First-principles data

Q: What does DFT (PBEsol) give for a (11-20) film of MgCuAs (about 8 Å thick (on the ordered crystal's own axes), with Hg for the outermost Mg)?
A: The electron affinity is 4.53 eV.

Q: What does SevenNet-0 (machine-learned potential) give for Zr2N2O (space group I4/mmm)?
A: The softest optical mode frequency at q = 0 (negative if unstable) is 137.9 1/cm.

Task: estimate the DFT (PBEsol) result for ordered TaW$_{0.2}$Mo$_{0.8}$ (space group P4/mmm, no. 123).
Answer: ΔH$_{f}$ -0.18 eV atom⁻¹

Task: estimate the DFT (LDA) result for a Ga-for-Sn substitution (site 1 of 3) in ordered Sn$_{0.3}$Ge$_{0.1}$Si$_{0.6}$ (space group Cm, no. 8) (site fraction 1/9).
Answer: substitution energy -0.11 eV

Task: estimate the DFT (PBEsol) result for a neutral Hf vacancy in Hf2Zr3MoN6 (space group P31m) (36-atom cell).
Answer: electronic DOS in a window of about ±0.4 eV centered on the Fermi energy 0.387 states/eV per atom

Task: estimate the HSE12 result for the Bi$_{2}$Ge$_{2}$O$_{7}$ (110) surface (space group C2/m, no. 12) (t$_{film}$ = 17.0 Å).
Answer: theoretical band-gap energy 3.79 eV

Task: estimate the DFT (r2SCAN) result for a Bi-for-Se substitution (site 2 of 3) in ordered HfSe$_{1.5}$Te$_{0.5}$ (space group Pm, no. 6) (site fraction 1/12).
Answer: theoretical gap between the highest occupied and lowest unoccupied levels 0.000 eV

Q: What does r2SCAN0 give for YTiSi2O7 (space group C2)?
A: The theoretical gap between the highest occupied and lowest unoccupied levels is 4.583 eV and the maximum atom-resolved spin moment is 0.786 Bohr magnetons.

Task: estimate the PET-MAD-S 1.6 (machine-learned potential) result for neutral antisite Al on the Pt sublattice (site 2 of 3) in Al$_{3}$Pt$_{4}$Y$_{2}$Ge (space group P$\bar{4}$m2, no. 115) (30-atom host supercell, chemical potentials taken from the elemental phases).
Answer: energy of formation 1.39 eV

Task: estimate the AM05 result for the ordered ZrIn$_{0.5}$Al$_{0.5}$ (110) surface (space group Pmmm, no. 47) (t$_{film}$ = 5.0 Å).
Answer: work function 3.86 eV

Q: What does r2SCAN+D3(BJ) give for Ga$_{2}$Te$_{5}$ (space group Cmc2$_{1}$, no. 36)?
A: The ΔH$_{f}$ is -0.28 eV atom⁻¹.

Task: estimate the DFT (PBEsol) result for the Ba$_{2}$CN$_{2}$Br$_{2}$ (010) surface (space group C2/m, no. 12) (t$_{film}$ = 4.6 Å).
Answer: valence band maximum below the vacuum level 5.06 eV

Task: estimate the PET-OMat-S (machine-learned potential) result for a neutral missing Ta atom in TaAu$_{3}$Se$_{4}$ (space group P$\bar{4}$3m, no. 215) (32-atom host supercell, chemical potentials taken from the elemental phases).
Answer: energy of formation 4.13 eV

Q: What does r2SCAN+rVV10 give for a neutral missing Cr atom in hollandite-type Cr$_{4}$KO$_{8}$ (26-atom host supercell, chemical potentials taken from the elemental phases) (remark: doubtful: it includes the strain energy of another functional's geometry)?
A: The energy of formation is 7.78 eV.

Q: What does r2SCAN+SOC give for the (11-20) surface of LaYGeSe (space group R3m) (8.4 Å film)?
A: The electron affinity is 3.41 eV.

Q: What does PET-OMat-S (machine-learned potential) give for NiTiZr$_{2}$ (space group P4/mmm, no. 123)?
A: The volume is 18.2 Å^3/atom.

Q: What does BEEF-vdW give for a (010) film of Ag2Cu2TeO6 (about 9 Å thick (on the ordered crystal's own axes), with Cr for the outermost Cu)?
A: The electronic DOS in a window of about ±0.2 eV centered on the Fermi energy is 0.315 states/eV per atom, the spin polarization near the Fermi level is -82.64 % and the maximum atom-resolved spin moment is 2.585 Bohr magnetons.

Task: estimate the TM result for Co$_{2}$La$_{2}$Mg (space group C2/m, no. 12) (remark: doubtful: it includes the strain energy of another functional's geometry).
Answer: ΔH$_{f}$ 0.05 eV atom⁻¹

Task: estimate the DFT (PBEsol) result for Hf2Cr3Al (space group R-3m).
Answer: electronic DOS in a window of about ±0.4 eV centered on the Fermi energy 1.086 states/eV per atom

Task: estimate the DFT (r2SCAN) result for a neutral missing Sc atom in ZrAgScSe$_{4}$ (space group Imma, no. 74) (28-atom host supercell, chemical potentials taken from the elemental phases).
Answer: energy of formation 7.24 eV

Task: estimate the SG4 result for Ag7AuCuSn2 (space group Cm) (remark: doubtful: it includes the strain energy of another functional's geometry).
Answer: ΔH$_{mix}$ relative to Au$_{8}$CuSn$_{2}$ (C2/m) and Ag$_{8}$CuSn$_{2}$ (C2/m) -10.33 meV atom⁻¹

Task: estimate the DFT (r2SCAN) result for the PdHf$_{2}$H$_{2}$ (101) surface (space group I4/mmm, no. 139) (t$_{film}$ = 12.2 Å).
Answer: specific surface energy 1.97 J m-2

Q: What does r2SCAN+D3(BJ) give for Zr2SO3I4 (space group P1)?
A: The ΔH$_{mix}$ relative to ZrS$_{2}$I$_{2}$ (P$\bar{1}$) and ZrO$_{2}$I$_{2}$ (P$\bar{1}$) is -33.94 meV atom⁻¹.

Task: estimate the hybrid DFT (HSE06) result for the Sc$_{2}$Sr$_{2}$O$_{5}$ (110) surface (space group C2/m, no. 12) (t$_{film}$ = 7.7 Å).
Answer: valence band maximum below the vacuum level 4.77 eV